Simulation summary

DFT-r2SCAN predicts that a Sn_In center (site 2 of 2) in Al3In2CuO8 (space group #1) (1 in every 4 substituted) (remark: doubtful: it includes the strain energy of another functional's geometry) has a substitution energy of 1.72 eV.